DFT results

Ti6Fe5Co [Cmmm, No. 65] by DFT-r2SCAN → formation energy from the elements -0.3 eV per atom
Li2PdBr5 [Cmcm, No. 63] by r2SCAN+rVV10 → formation energy from the elements -1.0 eV per atom
LiMgPtSn [F-43m] by DFT-r2SCAN → formation energy from the elements -0.7 eV per atom
Li2Au4AlSn [R-3m, No. 166] by DFT-r2SCAN → formation energy from the elements -0.5 eV per atom
FrMnCmSe3 [Cmcm, No. 63] by r2SCAN+rVV10 → formation energy from the elements -1.6 eV per atom
Ca3Hf3TaN8 [R-3m, No. 166] by DFT-r2SCAN → formation energy from the elements -1.6 eV per atom
La2Co3 [Immm, No. 71] by DFT-r2SCAN → formation energy from the elements 0.0 eV per atom
γ-brass Au5Cd8 by DFT-r2SCAN → formation energy from the elements -0.2 eV per atom
ordered Zn2Ga2.5Al0.5 [P-1, No. 2] by DFT-r2SCAN → formation energy from the elements 0.1 eV per atom
Cu(HSeO3)2·2H2O [P21/c, No. 14] by r2SCAN+U+rVV10 → formation energy from the elements -1.0 eV per atom
TaIrCuGa [F-43m, No. 216] by DFT-r2SCAN → formation energy from the elements -0.4 eV per atom
Cs2NiSF6 [I4/mmm, No. 139] by r2SCAN+U → formation energy from the elements -2.2 eV per atom
Li4Pd3 [I4/mmm, No. 139] by DFT-r2SCAN → formation energy from the elements -0.4 eV per atom
K2AcNpS4 [P2/m, No. 10] by r2SCAN+rVV10 → formation energy from the elements -2.1 eV per atom
Ba4PdBi [C2/c, No. 15] by DFT-r2SCAN → formation energy from the elements -0.7 eV per atom
Sc4MgAgIn2 [R-3m] by DFT-r2SCAN → formation energy from the elements -0.4 eV per atom